Simulation summary

| Compound | System | Method | Remark | Result |
|---|---|---|---|---|
| amorphous-phase La2Hf2O7 | reaction Hf-O + NH3 → Hf-NH2 + H-O of one molecule with one Hf-O bond, TS, typical Hf–O bond of 2.02 Å, attacked Hf: 6 O, leaving O: 2 Hf, 1 La at 104°, 138° to the bond | r2SCAN+rVV10 | a learned potential made the glass; other bonds change too; the attacked bond doesn't fully break | Bader charge of the attacked Hf 2.61 e; Bader charge of the leaving O -1.34 e; Bader charge of the molecule's N -1.37 e; Bader charge of the transferred H 0.54 e |
| amorphous HfSiO4 | reaction Hf-O + CH3OH → Hf-OCH3 + H-O of one molecule with one Hf-O bond, at one 2.02 Å bond picked as typical, with the attacked Hf bonded to 6 O, and the leaving O to 3 Hf at angles of 113° and 147° to the bond, with the molecule beside it, before it reacts | r2SCAN+rVV10 | a learned potential made the glass; other bonds change too | Bader charge of the attacked Hf 2.65 e; Bader charge of the leaving O -1.32 e; Bader charge of the molecule's O -1.23 e; Bader charge of the transferred H 0.66 e |